Computed values

SiO₂ film on Si₃N₄, Si atom (bonded to 4 N at 1.66 to 1.85 Å; 2.8 Å from the defect's centre; 4.5 Å into the amorphous Si3N4 from the other interface) at a Si dangling bond (backed by three N) with Sb in place of the Si (charge +1; spin moment 1 μB; 6.7 Å into the amorphous Si3N4 from the interface) in a stack
functional: PBEsol ΔSCF on HSE06 geometries
remark: atoms' shifts narrowly missed their lab check; one small model of the interface; the frozen core made Si's shifts 12% too large in test molecules
Si 2p initial-state shift with respect to the average binding energy in the interior of the amorphous Si₃N₄ without the defect: 0.39 eV
ΔBE(Si 2p), final-state component, w.r.t. avg. BE inside defect-free a-Si₃N₄: -0.17 eV